Computed values

(310)-oriented PdO2 surface (#136), O-terminated, with a half-occupied layer of Pd, O, O, O and 2 Pd beneath
functional: DFT-r2SCAN
work function: 7.04 eV

beta-Al2TiO5 (#63), point defect Ga_Ti
functional: r²SCAN with HSE06 band edges
remark: further charges may be stable
zero-phonon line for electron capture in charge state 0: 3.41 eV
structural relaxation energy after a defect of charge 0 captures an electron: 1.22 eV
average vibrational quantum for electron capture by a centre of charge 0: 68 meV
lower bound on the HR factor for electron capture at charge 0: 18.0
classical activation energy for non-radiative electron capture by a centre of charge 0: 0.98 eV
luminescence band maximum for radiative capture of an electron by the defect with charge 0: 2.19 eV

K3Au3Sb2 (#166), point defect Au_K, growth environment most conducive to this defect, lattice site 6c (0, 0, 0.42)
functional: r²SCAN+rVV10 with HSE06 band edges
remark: From another starting structure this defect rearranged the whole cell, so a lower form exists, its energies are upper limits, and its levels may be wrong
E_form (E_F at midgap): 0.84 eV

(001)-oriented TmPt2Si2 surface (#139), terminated by a half-occupied layer of Tm, with Si beneath
functional: DFT-r2SCAN
surface energy σ: 1.74 J m-2

SnTe (#62), point defect Te_Sn, at the chemical potential limit most favorable to the defect
functional: r²SCAN+rVV10 with HSE06 band edges
remark: further charges may be stable
E_form (E_F at midgap): 1.24 eV

Mg2GeS4 (Pnma), interstitial H
functional: DFT-HSE06
remark: further charges may be stable
ε(−/+) − E_v: 2.31 eV
E_c − ε(−/+): 1.18 eV

ZrCuGa (P63/mmc), (0001) surface, ending in half a plane of Zr over CuGa
functional: DFT-r2SCAN
surface energy σ: 1.88 J m-2

In3AlO6 (R-3), (11-20) surface, ending in half a plane of O over O and 2 In, from the bulk band edges
functional: DFT-HSE06
ionization potential (IP): 7.31 eV

Cu2CdSi0.75Ge0.25S4 (#31), random solid solution
functional: DFT-r2SCAN
volume per atom: 19.3 Å3/atom

cubic Mg2Ge, point defect N_Ge, at the chemical potential limit most favorable to the defect
functional: r²SCAN with HSE06 band edges
E_form (E_F at midgap): 2.47 eV

LaMg4Rh (Pmma), (100) surface, ending in half a plane of Mg over Mg and Mg
functional: DFT-r2SCAN
work function: 3.28 eV

(011)-oriented La2YRhAl3Si2 surface (#38), Al-terminated, with LaRhAl beneath
functional: DFT-r2SCAN
work function: 3.65 eV